{"formula": "A15 Nb3Pt", "sg": "#223", "case": "vanadium-for-Pt substitution, substituted fraction x = 1/8", "xc": "HSE06", "density of states within about 0.4 eV of the Fermi energy [states/eV per atom]": 0.732}
{"formula": "Cr3 Mo1 V4", "sg": "#47", "case": "Mn_Cr defect (14-fold site), substituted fraction x = 1/12", "xc": "PBEsol", "substitutional energy [eV]": -0.53}
{"formula": "Mg1 Sc2 Sn1", "sg": "#123", "case": "Al_Sn defect, substituted fraction x = 1/8", "xc": "r²SCAN", "density of states within about 0.4 eV of the Fermi energy [states/eV per atom]": 0.880}
{"formula": "Hf1 Pt1 Sr1", "sg": "#129", "case": "Sc_Hf defect, substituted fraction x = 1/8", "xc": "PBEsol", "density of states within about 0.4 eV of the Fermi energy [states/eV per atom]": 0.917}
{"formula": "C1 Mo2(11-20)", "sg": "#166", "case": "10.4-Å-thick slab", "xc": "PBEsol", "work function Φ [eV]": 4.13, "measured": "C1 Mo2 (phase not stated): work function = 4.74 eV"}
{"formula": "Pd3Nb6S17Br", "sg": "Cm", "xc": "HSE06+D3(BJ)", "density of states within about 0.4 eV of the Fermi energy [states/eV per atom]": 0.123}
{"formula": "Ba3Hg10In", "sg": "C2/m", "case": "Ag substituting for Hg (10-fold site), 1 in 20", "xc": "BEEF-vdW", "density of states within about 0.4 eV of the Fermi energy [states/eV per atom]": 0.535}
{"formula": "Al1 Cu2 Ti1", "sg": "#225", "case": "vanadium-for-Ti substitution, substituted fraction x = 1/8", "xc": "r²SCAN", "density of states within about 0.4 eV of the Fermi energy [states/eV per atom]": 0.434, "spin polarization near the Fermi level [%]": 14.50, "net spin magnetic moment per cell [μ_B]": 1.995, "maximum local spin moment [μ_B]": 2.108}